Simulation summary

* BaZnB2O5 in #5: r2SCAN r2SCAN high-frequency relative permittivity 2.87